Computed values

r²SCAN with HSE06's shift run on amorphous Si65Ca26Al9 oxynitride with 44% N (remark: a learned potential made the glass) finished: calculated E_Tauc = 4.86 eV, index of refraction (n) for 633 nm light = 1.800
r²SCAN+D3 run on amorphous gallium-germanium-arsenic-selenium (6 at.% Ga, 26 at.% Ge, 24 at.% As and 44 at.% Se) (remark: a learned potential made the glass) finished: formation energy = -0.128 eV atom⁻¹
DFT-r2SCAN run on amorphous Al/Sr-doped HfO2 (12 cation % Al and 9 cation % Sr) (remark: a learned potential made the glass) finished: static dielectric constant = 16.6
r²SCAN+rVV10 run on amorphous Ta66Al16Zn12Zr6 oxide (remark: a learned potential made the glass) finished: density = 6.866 g/cm³, Young's modulus (Y) = 102 GPa, average cation CN = 5.41, mean bond distance = 1.962 angstrom, formation energy = -2.97 eV atom⁻¹
r²SCAN+D3 run on amorphous arsenic-selenium (48 at.% As and 52 at.% Se) (remark: a learned potential made the glass) finished: formation energy = -0.0143 eV atom⁻¹
r²SCAN with HSE06's shift run on amorphous IGTO (In:Ga:Sn = 63:20:17) (remark: a learned potential made the glass) finished: index of refraction (n) for 633 nm light = 2.088
r²SCAN with HSE06's shift run on amorphous arsenic-antimony-tellurium (34 at.% As, 14 at.% Sb and 52 at.% Te) (remark: a learned potential made the glass; this method failed a lab check: Tauc gap, between like materials) finished: calculated E_Tauc = 0.693 eV
r²SCAN with HSE06's shift run on amorphous indium-antimony-tellurium-selenium (17 at.% In, 12 at.% Sb, 63 at.% Te and 8 at.% Se) (remark: a learned potential made the glass; this method failed a lab check: Tauc gap, between like materials) finished: calculated E_Tauc = 0.650 eV
r²SCAN+rVV10 run on amorphous Al-Ti-Si-La-O (cation ratio Al:Ti:Si:La = 44:33:17:6) (remark: a learned potential made the glass) finished: density = 3.532 g/cm³, Young's modulus (Y) = 115 GPa, average cation CN = 4.94, mean bond distance = 1.894 angstrom, formation energy = -3.23 eV atom⁻¹
r²SCAN+rVV10 run on amorphous Mg-doped HfO2 (8 cation % Mg) (remark: a learned potential made the glass) finished: density = 9.178 g/cm³, Young's modulus (Y) = 159 GPa, average cation CN = 6.34, mean bond distance = 2.101 angstrom, formation energy = -3.69 eV atom⁻¹
DFT-r2SCAN run on amorphous germanium-silicon-tellurium (50 at.% Ge, 11 at.% Si and 39 at.% Te) (remark: a learned potential made the glass) finished: static dielectric constant = 22.8
r²SCAN+rVV10 run on amorphous arsenic-tellurium-selenium (29 at.% As, 33 at.% Te and 38 at.% Se) (remark: a learned potential made the glass) finished: density = 4.945 g/cm³, Young's modulus (Y) = 15.5 GPa, average number of nearest neighbors per atom = 2.34, mean bond distance = 2.547 angstrom, formation energy = 0.0382 eV atom⁻¹
r²SCAN with HSE06's shift run on amorphous In-Al-Sn-O (cation ratio In:Al:Sn = 53:40:7) (remark: a learned potential made the glass) finished: index of refraction (n) for 633 nm light = 1.949
r²SCAN+rVV10 run on amorphous In-Zn-Ge-O (cation ratio In:Zn:Ge = 53:40:7) (remark: a learned potential made the glass) finished: density = 6.338 g/cm³, Young's modulus (Y) = 97.9 GPa, average cation CN = 5.03, mean bond distance = 2.078 angstrom, formation energy = -1.70 eV atom⁻¹
r²SCAN+rVV10 run on amorphous In35Al27Zn20Sn18 oxide (remark: a learned potential made the glass) finished: density = 5.736 g/cm³, Young's modulus (Y) = 115 GPa, average cation CN = 5.14, mean bond distance = 2.028 angstrom, formation energy = -2.13 eV atom⁻¹
r²SCAN with HSE06's shift run on amorphous Hf-La-Al-O (cation ratio Hf:La:Al = 70:16:14) (remark: a learned potential made the glass) finished: calculated E_Tauc = 5.63 eV, index of refraction (n) for 633 nm light = 2.029
r²SCAN+rVV10 run on amorphous Al46Hf21Ti18Mg15 oxide (remark: a learned potential made the glass) finished: density = 5.047 g/cm³, Young's modulus (Y) = 150 GPa, average cation CN = 5.33, mean bond distance = 1.952 angstrom, formation energy = -3.33 eV atom⁻¹
r²SCAN+rVV10 run on amorphous Sn39Al24In19Si18 oxide (remark: a learned potential made the glass) finished: density = 5.126 g/cm³, Young's modulus (Y) = 111 GPa, average cation CN = 5.15, mean bond distance = 1.963 angstrom, formation energy = -2.28 eV atom⁻¹
DFT-r2SCAN run on amorphous Si33.3Ti2.5O49.4N14.8 (remark: a learned potential made the glass) finished: formation energy = -2.421 eV atom⁻¹
DFT-r2SCAN run on amorphous La81Al19 oxide (remark: a learned potential made the glass) finished: static dielectric constant = 22.9
r²SCAN with HSE06's shift run on amorphous Hf29.6Zr4.4O62N4 (remark: a learned potential made the glass) finished: calculated E_Tauc = 4.60 eV, index of refraction (n) for 633 nm light = 2.150
DFT-r2SCAN run on amorphous Sn63In37 oxide (remark: a learned potential made the glass) finished: static dielectric constant = 15.4
DFT-r2SCAN run on amorphous Si15.9Sr15.9Ta9O37.3N21.9 (remark: a learned potential made the glass) finished: formation energy = -2.379 eV atom⁻¹
DFT-r2SCAN run on amorphous Al-Y-Si-O (cation ratio Al:Y:Si = 51:28:21) (remark: a learned potential made the glass) finished: static dielectric constant = 10.3